Simulation summary

hybrid DFT (HSE06) predicts that the mullite-type Bi2Fe2Ga2O9(100) surface (Bi-terminated, with GaO beneath, from the bulk band edges) has an ionization potential of 5.4 eV.

hybrid DFT (HSE06) gives the double perovskite Pb2MgTeO6(100) surface in No. 225 (terminated by half a layer of Pb2O2, with MgTeO4 beneath, from the bulk band edges) an ionization potential of 6.8 eV.